formula & symmetry & system & functional & remark & result \\
\hline
Nb$_4$Li$_4$SO$_7$ & Cm & +1.5% (001) biaxial strain & CHGNet 0.3.0 (machine-learned potential) & - & volume 11.1 Å^3/atom \\
Mg$_4$Rb$_2$Cs$_2$Sb$_3$As & I4mm & - & PBEsol & - & electron effective mass 0.30 m_e \\
Zr2InGe & P4/mmm & - & PBEsol & - & density of states N(E) averaged over approximately E$_F$ ± 0.2 eV 0.411 states/eV per atom; mean Fermi velocity ⟨v$_F$⟩ 5.567 10⁵ m/s \\
ScGe$_2$BiTe$_5$ & P3m1 & -1% (0001) biaxial strain & B1WC & - & calculated lowest direct bandgap 1.260 eV \\
Ag9Al5Cd & R3 & - & BLYP & - & density of states N(E) averaged over approximately E$_F$ ± 0.4 eV 0.295 states/eV per atom \\
NbZr & Pmm2 & - & BEEF-vdW & - & density of states N(E) averaged over approximately E$_F$ ± 0.2 eV 1.739 states/eV per atom \\
NbMoSeTe$_3$ & P3m1 & - & HSE06 & - & density of states N(E) averaged over approximately E$_F$ ± 0.4 eV 0.162 states/eV per atom; spin polarization near the Fermi level -40.86 %; maximum local spin moment 0.706 Bohr magnetons \\
GaNi$_9$Ge$_2$ & I4/mmm & I4/mmm-ordered, unlike-pair fraction 56% & r2SCAN & - & net magnetization 0.12 μB per atom \\
AgO2F & C2221 & - & rev-vdW-DF2 & - & calculated bandgap energy 0.00 eV \\
C$_5$H$_4$Br$_2$OS$_2$ & C2/c & - & MACE-MPA-0+D3(BJ) (machine-learned potential) & without LO-TO splitting & highest-frequency Γ mode without LO–TO splitting 3136 1/cm \\
C$_7$H$_5$BrO$_2$ & P2$_1$ & - & r2SCAN+rVV10 & - & electron effective mass 3.97 m_e \\
Sr2GeO4 & I4/mmm & - & SevenNet-0 (machine-learned potential) & - & volume 13.5 Å^3/atom \\